First-principles data

According to r2SCAN+rVV10, TiCl4 adsorbed on Si0.5Ge0.5(100)-(2×1), with one H on each dimer atom (coverage 0.82 per nm², intact) (remark: one random arrangement of the alloy) has a shortest nonbonded distance from adsorbate Ti to surface H of 2.88 Å and a largest change in Ti-Cl bond length on adsorption of 0.013 Å.